Simulation summary

Task: estimate the GGA-PBEsol result for InGa₃P₂Sb₂ [C2].
Answer: volume 25.2 Å³/atom

Task: estimate the HSE result for CsRb₂As [Fm3̄m].
Answer: theoretical smallest direct gap 1.359 eV

Q: What does r2SCAN+rVV10 give for In₂Ga₃As₂Sb₃ [R3m]?
A: The volume is 28.4 Å³/atom.

Q: What does MACE-MPA-0 (machine-learned potential) give for Tl₂SbBi [I4̄2d]?
A: The volume is 39.9 Å³/atom.

Task: estimate the BEEF-vdW result for wurtzite CdSe (+1% biaxial strain in the (10-10) plane).
Answer: theoretical smallest direct gap 0.470 eV
In experiments on unstrained CdSe (P63mc), the band gap is 1.74 eV (300 K).

Q: What does OFR2 give for Sc₃Sb₂ [R3̄m]?
A: The formation energy is -0.71 eV/atom.

Task: estimate the BEEF-vdW result for CaNiAsN [P4/nmm].
Answer: density of states within about 0.2 eV of the Fermi level 0.465 states/eV per atom

Q: What does mBEEF give for CuGaSe2 [P-4m2]?
A: The formation energy is -0.49 eV/atom.
Experimentally, CuGaSe2 (I-42d) has a formation enthalpy of -0.8203 eV/atom.

Q: What does HSE06+D3(BJ) give for SbSeCl [C2/m]?
A: The volume is 26.8 Å³/atom.

Task: estimate the rev-vdW-DF2 result for CdI2-type SiS₂.
Answer: lowest optical phonon at the zone centre (negative if imaginary) 228.8 cm⁻¹, mean lattice thermal conductivity at 300 K 22.38 W/(m K), lattice thermal conductivity across the c axis at 300 K 32.27 W/(m K), lattice thermal conductivity along the c axis at 300 K 2.613 W/(m K) and mean lattice thermal conductivity at 300 K with a single isotope of each element 22.69 W/(m K)

Q: What does DFT-LDA give for ordered Hf₀.₅Ti₀.₅S₂ [P3̄m1] (+1.2% biaxial strain in the (0001) plane)?
A: The theoretical smallest direct gap is 0.286 eV.

Q: What does HSE06+D3 give for AlGaO₂Cl₂ [Pmm2] (on the lattice of AlInO2Cl2) (remark: without LO-TO splitting)?
A: The highest zone-center phonon frequency is 660 cm-1.

Task: estimate the BLYP result for CdZn₃Si₂O₈ [R3̄m].
Answer: hole mass (harmonic mean over directions) 1.156 m_e

Task: estimate the LAK result for BeSnPAs [Cc].
Answer: hole mass (harmonic mean over directions) 0.235 m_e

Task: estimate the HISS result for RuCu8 [I4/mmm].
Answer: density of states within about 0.2 eV of the Fermi level 0.268 states/eV per atom

Task: estimate the HSE result for Ba₂AgAuP₂ [P6̄m2] (remark: doubtful: it includes the strain energy of another functional's geometry).
Answer: formation energy -0.91 eV/atom

Q: What does GGA-PBEsol give for Zr₄CN₃ [I4/mmm]?
A: The volume is 12.0 Å³/atom.

Q: What does r²SCAN give for ordered NbGe₀.₂₅Sn₀.₇₅ [P4̄3m]?
A: The theoretical band gap is 0.00 eV.

Task: estimate the SevenNet-0 (machine-learned potential) result for BeAg2TiSe4 [I-4] (at 2 GPa) (remark: without LO-TO splitting).
Answer: highest zone-center phonon frequency 469 cm-1

Task: estimate the BEEF-vdW result for K₂BaS₂ [I4/mmm] (remark: doubtful).
Answer: mean electron effective mass 0.31 m_e

Q: What does r²SCAN give for YBi₃O₂S₄ [Cm]?
A: The volume is 21.2 Å³/atom.

Q: What does r²SCAN give for Lu₂Ti₂O₇ [C2/m] (-3% uniaxial strain along [001])?
A: The volume is 14.0 Å³/atom.

Q: What does MACE-MPA-0 (machine-learned potential) give for ZnTa₂N₄ [Fd3̄m]?
A: The shear modulus (Hill average) is 94.12 GPa, the Young's modulus (Hill average) is 241.3 GPa, the elastic constant C11 is 269.4 GPa, the elastic constant C12 is 141.7 GPa, the elastic constant C44 is 122.1 GPa and the Poisson's ratio (Hill average) is 0.282.

Task: estimate the GGA-PBEsol result for ordered Sr₀.₈Ba₀.₂S [I4/mmm] (remark: without LO-TO splitting).
Answer: highest zone-center phonon frequency 262 cm-1